First-principles data

We ran RPBE//rev-vdW-DF2 on the reaction CHCHCCHC* + O* → CCHCCHC* + OH* on Ni(111) (remark: not checked against measurements) and found that its ΔE_rxn (species adsorbed separately) is 0.38 eV.